Computed values

cubic Co2MnSi(110) on cubic TiIr3(110) was studied in r2SCAN+rVV10, where its interface separation energy equals 4.86 J m-2, its d_min (film–substrate) equals 2.44 angstrom and its work function of Co2MnSi minus that of TiIr3 equals 0.0220 eV.
scheelite-type CaZnF4(001) on orthorhombic InGaN2(010) [wurtzite (10-10)] was studied in r2SCAN+rVV10, where its interface separation energy equals 1.17 J m-2, its d_min (film–substrate) equals 1.99 angstrom and its potential step due to the interface dipole equals -0.392 eV.
P63mc MgTe(10-10) on R-3 CaPdF6(10-11), fit 2 was studied in r2SCAN+rVV10, where its interface separation energy equals 3.14 J m-2, its d_min (film–substrate) equals 1.83 angstrom and its potential step due to the interface dipole equals -0.472 eV.
Within r2SCAN+rVV10, P63/mmc Mg(0001) on P6/mmm NbAu2(11-20), fit 2 is found to have an interface separation energy of 2.81 J m-2, a d_min (film–substrate) of 2.59 angstrom and a work function of Mg minus that of NbAu2 of -1.26 eV.
Within r2SCAN+rVV10, Pna21 CdP2(100) on Cmc21 Bi2SiO5(110), fit 2 is found to have an interface separation energy of 0.877 J m-2, a d_min (film–substrate) of 2.16 angstrom and a potential step due to the interface dipole of 0.620 eV.
Within r2SCAN+rVV10, cubic Ir(111) on cubic TmMg(111) is found to have an interface separation energy of 4.69 J m-2, a d_min (film–substrate) of 2.68 angstrom and a work function of Ir minus that of TmMg of 2.75 eV.
Within r2SCAN+rVV10, body-centered cubic Nb(110) on cubic ZrRu(110) is found to have an interface separation energy of 5.02 J m-2, a d_min (film–substrate) of 2.79 angstrom and a work function of Nb minus that of ZrRu of 0.428 eV.
monoclinic TaON(100) on pyrochlore Gd2Ti2O7(100) was studied in r2SCAN+rVV10, where its interface separation energy equals 1.64 J m-2, its d_min (film–substrate) equals 2.05 angstrom and its potential step due to the interface dipole equals 1.37 eV.
β-TeO3(01-12) on monoclinic Te2O5(001) was studied in r2SCAN+rVV10, where its interface separation energy equals 2.28 J m-2, its d_min (film–substrate) equals 1.94 angstrom and its potential step due to the interface dipole equals 2.07 eV.
Within r2SCAN+rVV10, Ta(110) on TaN-terminated Ta2N(−12−11) is found to have a work of interfacial separation per unit area of 4.50 J m-2, an effective work of adhesion min(W_sep, 2γ_metal) of 4.50 J m-2, a contact angle θ of 55.0 deg and a vertical distance across the interface of 2.26 angstrom.
orthorhombic NiSi(011) on orthorhombic Ni3B(001) was studied in r2SCAN+rVV10, where its interface separation energy equals 4.85 J m-2, its d_min (film–substrate) equals 2.21 angstrom and its work function of NiSi minus that of Ni3B equals -0.0661 eV.
F-43m GaSb(110) on R-3c LaAlO3(11-20) was studied in r2SCAN+rVV10, where its interface separation energy equals 0.734 J m-2, its d_min (film–substrate) equals 1.94 angstrom and its potential step due to the interface dipole equals 0.912 eV.